Simulation summary

| Formula | Space group | System | Method | Remark | Result |
|---|---|---|---|---|---|
| Mn2NbZr | Fm-3m | - | r2SCAN | - | net moment 0.14 μB/atom |
| AuNi4Sc | F-43m | - | v2-sregTM | - | density of states within about 0.4 eV of the Fermi level 1.051 states/eV per atom |
| Sc4C2F3 | - | N incorporated on the C sublattice in a sheet, on 1 of 8 sublattice sites | HSE06 | - | density of states within about 0.4 eV of the Fermi level 0.237 states/eV per atom |
| Zr2CoNiSb2 | Fdd2 | Fe substituting for Co, 1 in 4 | r2SCAN | - | lattice constant a 8.614 Å; lattice constant b 8.616 Å; lattice constant c 12.17 Å; mean distance from the doped site to its 8 nearest neighbours 2.619 Å; change in volume per atom -0.007 % |
| ScPdAg | Cmcm | (010) surface, 13.7 Å film | r2SCAN+SOC | - | density of states within about 0.2 eV of the Fermi level 0.668 states/eV per atom |
| SrMgCu2Zn2 | P-3m1 | - | PBEsol | - | density of states within about 0.2 eV of the Fermi level 0.442 states/eV per atom; shear modulus (Hill average) 28.57 GPa; Young's modulus (Hill average) 73.66 GPa; elastic constant C11 121.6 GPa; elastic constant C12 47.56 GPa; elastic constant C13 30.35 GPa |
| TaNb2Mo2Si10 | Fmmm | neutral Nb-on-Mo antisite, 45-atom cell | r2SCAN | - | mean outward shift of the defect site's first shell of neighbours 0.026 Å; largest shift of a host atom 0.037 Å |
| AgPt4 | I4/m | - | EAM (force field) | - | elastic constant C44 82.56 GPa; Poisson's ratio (Hill average) 0.388; longitudinal speed of sound in a polycrystal 4.243 km/s; transverse speed of sound in a polycrystal 1.814 km/s; elastic Debye temperature 247.2 K |
| Ga3In3As5Sb | Pmm2 | Bi incorporated on the Sb sublattice, on 1 of 4 sublattice sites | r2SCAN | - | computed gap between filled and empty levels 0.000 eV |
| AgSc5Se4S4 | Imm2 | - | PBEsol | - | mean electron mass 0.57 m_e |
| AlSc2N | P6_3/mmc | Zn incorporated on the Al sublattice, on 1 of 8 sublattice sites | r2SCAN+SOC | - | density of states within about 0.4 eV of the Fermi level 0.530 states/eV per atom |
| Ni4Ti4GeSi3 | Pm | Sc incorporated on the Ti sublattice (next to 1 Ge, 6 Ni and 4 Si), 12.5% Sc-doped | PBEsol | - | lattice constant a 6.154 Å; lattice constant b 3.666 Å; lattice constant c 7.011 Å; mean distance from the doped site to its 11 nearest neighbours 2.743 Å; change in volume per atom 1.510 % |
| AuLaO | P4/nmm | - | PBEsol | - | shear modulus (Hill average) 20.48 GPa; Young's modulus (Hill average) 56.79 GPa; elastic constant C11 127.8 GPa; elastic constant C12 58.44 GPa; elastic constant C13 63.85 GPa; elastic constant C33 123.5 GPa |
| Ba2TmCu3O6 | P4/mmm | - | PBEsol | - | density of states within about 0.4 eV of the Fermi level 0.805 states/eV per atom; spin polarisation near the Fermi level -51.82 %; largest spin moment on one atom 1.745 μB |
| ScInAl | P-6m2 | - | HSE06 | doubtful: it includes the strain energy of another functional's geometry | energy of formation -0.40 eV/atom |
| Al2Sc | P6/mmm | (11-20)-oriented surface, 13.4 Å slab | PBEsol | - | density of states within about 0.2 eV of the Fermi level 0.508 states/eV per atom |
| Zn2PdZr3 | P4/mmm | - | PBEsol | - | bulk modulus 128 GPa |
| AuAsTe | Cm | (010)-oriented surface, 4.0 Å slab | HSE03+SOC | - | density of states within about 0.2 eV of the Fermi level 0.367 states/eV per atom |
| Bi3Ga3Y10 | P-62m | Sc incorporated on the Y sublattice (next to 3 Bi, 2 Ga and 10 Y), on 1 of 20 sublattice sites | r2SCAN | - | substitution energy 0.32 eV |
| AlGaInP3 | Cc | - | v2-sregTM | doubtful | mean electron mass 0.36 m_e |
| Nb5V3C3N5 | P3m1 | - | HSE06 | - | density of states within about 0.4 eV of the Fermi level 0.368 states/eV per atom |
| SbAt3 | R-3 | - | r2SCAN+D3(BJ) | - | mean electron mass 0.36 m_e |
| KRbH2I4 | I422 | - | PBEsol0 | - | volume 35.1 Å³/atom |
| PbCs2Te2 | C2/c | - | LAK | - | computed widest gap near the Fermi level 1.934 eV; computed gap between filled and empty levels 1.934 eV |